Computed values

- fluorinated (-111) surface of monoclinic HfO2 with 18.3 F atoms per nm², surface Hf atom (bonded to 3 O and 4 F, and to F of the adsorbate; 2.1 Å below the adsorbate-free surface's top heavy atom) beside intact adsorbed BF3, coverage 0.76 per nm²: HSE06 ΔSCF on r2SCAN+rVV10 geometries (remark: its lab check passed, but had no case like this; the surface is metastable, as it has a lower form; its calibration, in a metal, may not carry over; a bond of the surface opens; less sure for a transition metal in a compound) Hf 4f7/2 binding energy (referenced to the vacuum level of the adsorbate-free surface, calibrated to one measured line) 25.05 eV